DFT results

According to ωB97M-V//ωB97X-D3(BJ), the gas-phase dissociative electron attachment e⁻ + Hdmamp → (CH3)2NCH2C(CH3)2 + OH⁻ (parent molecule: 1-dimethylamino-2-methyl-2-propanol) (remark: not checked against measurements) has a thermochemical threshold E_th(0 K) of 2.33 eV. According to B2GP-PLYP-D3(BJ)//ωB97X-D3(BJ), the gas-phase dissociative electron attachment e⁻ + SiH3(dmae) → SiH3⁻ + dmae (dmae: 2-dimethylaminoethoxo) (remark: not checked against measurements) has a thermochemical threshold E_th(0 K) of 3.55 eV. According to CCSD(T)//ωB97X-D3(BJ), the gas-phase dissociative electron attachment e⁻ + SiCpCl → SiCp⁻ (rearranged) + Cl (remark: not checked against measurements; a ground state's spin is unsure) has a thermochemical threshold E_th(0 K) of 3.72 eV. At the ωB97M-V//ωB97X-D3(BJ) level, the electron-induced heterolytic cleavage GeBr3I → GeBr3⁺ + I⁻ in the gas phase (remark: not checked against measurements) shows a thermochemical threshold E_th(0 K) of 7.51 eV. At the ωB97M-V//ωB97X-D3(BJ) level, dissociative ionization of gaseous PH(SiH3) to PH⁺ + SiH3 + 2e⁻ by electron impact (remark: not checked against measurements) shows a thermochemical threshold E_th(0 K) of 12.85 eV. According to PBE0-D3(BJ)//ωB97X-D3(BJ), the gas-phase EI fragmentation pathway MoCl4(NH2) + e⁻ → MoCl3(NH2) + Cl⁺ + 2e⁻ (remark: not checked against measurements) has a thermochemical threshold E_th(0 K) of 15.47 eV. At the PBE0-D3(BJ)//ωB97X-D3(BJ) level, the gas-phase dissociative ionization e⁻ + Me2O → OCH3⁺ (rearranged) + CH3 + 2 e⁻ (parent molecule: dimethyl ether) shows a thermochemical threshold E_th(0 K) of 10.72 eV. At the ωB97M-V//ωB97X-D3(BJ) level, the dissociative attachment process e + MoCl2Br2 → Br + MoCl2Br⁻ in the gas phase (remark: not checked against measurements) shows a thermochemical threshold E_th(0 K) of 0.01 eV. At the PBE0-D3(BJ)//ωB97X-D3(BJ) level, the gas-phase dissociative ionization e⁻ + BCl(OtBu) → B(OtBu)⁺ (as loosely held pieces) + Cl + 2 e⁻ (remark: not checked against measurements) shows a thermochemical threshold E_th(0 K) of 11.42 eV. At the B2GP-PLYP-D3(BJ)//ωB97X-D3(BJ) level, the dissociative attachment process e + SiHCl → Cl + SiH⁻ in the gas phase (remark: not checked against measurements) shows a thermochemical threshold E_th(0 K) of 3.21 eV. According to PBE0-D3(BJ)//ωB97X-D3(BJ), the gas-phase dissociative ionization e⁻ + Sb(OEt) → Sb⁺ + OEt + 2 e⁻ (remark: not checked against measurements; an atom's spin-orbit lowering may be too small; a structure keeps a stray imaginary mode) has a thermochemical threshold E_th(0 K) of 11.11 eV. According to B2GP-PLYP-D3(BJ)//ωB97X-D3(BJ), the gas-phase dissociative electron attachment e⁻ + Ir(OMe) → Ir⁻ + OCH3 (remark: not checked against measurements) has a thermochemical threshold E_th(0 K) of 1.36 eV. At the B2GP-PLYP-D3(BJ)//ωB97X-D3(BJ) level, the gas-phase dissociative electron attachment e⁻ + AsFCl2 → AsFCl + Cl⁻ (remark: not checked against measurements) shows a thermochemical threshold E_th(0 K) of -0.26 eV. According to B2GP-PLYP-D3(BJ)//ωB97X-D3(BJ), the gas-phase dissociative ionization e⁻ + AlMe(OH) → AlMe⁺ + OH + 2 e⁻ (remark: not checked against measurements) has a thermochemical threshold E_th(0 K) of 11.68 eV. According to CCSD(T)//ωB97X-D3(BJ), the MoO(NH2)2⁺ + O + 2e⁻ channel in electron ionization of gaseous MoO2(NH2)2 (remark: not checked against measurements; some of this molecule's thresholds have a large triples correction) has a thermochemical threshold E_th(0 K) of 13.74 eV. According to CCSD(T)//ωB97X-D3(BJ), the gas-phase ion-pair formation e⁻ + EtPO3H2 → CH3CHP(O)(OH)2⁺ (rearranged) + H⁻ + e⁻ (parent molecule: ethylphosphonic acid) (remark: not checked against measurements) has a thermochemical threshold E_th(0 K) of 9.85 eV.